Calculated properties

Task: estimate the result of a mean-field microkinetic model on optB88-vdW//rev-vdW-DF2 (worse than guessing on published processes) for two-step thermal ALD of Rh on Rh(211), with a [RhCl(PF3)2]2 dose followed by a CH3OH dose (doses: 10 Pa for 2 s then 100 Pa for 10 s, with 5 s purges) (remark: this model missed its lab check; every site acts as a step edge in the model; unlimited, CVD-like growth from an endless supply of gas, with solid Rh2P favoured).
Answer: net Rh loading per cycle at T = 400 °C 15 atoms/nm²